Compound, Symmetry, System, Theory, Remark, Result
CoSe2 (cobalt diselenide), Fd-3m, "(001)-oriented surface, 7.2 Å film", HSE06, -, DOS near EF (about ±0.2 eV) 0.413 states/eV per atom
phenacite-type trigermanium tetranitride, -, "substitutional Se impurity at the Ge site, 1 in 18", CAM-B3LYP, -, calculated width of the largest electronic gap close to EF 5.187 eV; calculated HOMO-LUMO gap 5.187 eV
CaBi2RuO6, R3, "neutral Bi vacancy defect (site 1 of 2), 30-atom cell, from the pure elements", r²SCAN, -, E_f 1.2 eV
Au4CuGa, Cmmm, -, r2SCAN+D3(BJ)-ATM, -, atomic volume 16 Å³ per atom
Sn3P4, R-3m, "(11-20) surface, 10.2 Å film", HISS, doubtful, calculated lowest direct band-gap energy E_dir 0.260 eV
In2Ga2S3Se3, Cm, "neutral Ga interstitial, 30-atom cell, from the pure elements", r2SCAN+rVV10, doubtful: it includes the strain energy of another functional's geometry, E_f 0.0 eV
Ga4NP2As, Pmm2, -, HSE06, -, calculated width of the largest electronic gap close to EF 0.995 eV; calculated HOMO-LUMO gap 0.995 eV
PdNi2Sn4, R-3m, "neutral Sn vacancy defect (10-fold site), 28-atom cell, from the pure elements", r²SCAN, -, E_f 1.4 eV